* BH3 adsorbed on Ru(0001) precovered with 2.5 acac per nm², 1.59 nm² cell, acac: acetylacetonate: optB88-vdW//rev-vdW-DF2 (remark: the same calculation in rev-vdW-DF2 missed its lab check on clean surfaces) E$_{ad}$ (negative = bound) -2.69 eV
* SiMe3(OMe) adsorbed on Si(100)-(2×1), with one Cl on each dimer atom, undissociated, 0.85 molecules/nm²: RPA+rSE@PBEsol//r2SCAN+rVV10 (remark: not checked against measurements) energy of adsorption, negative when adsorption is favorable -0.37 eV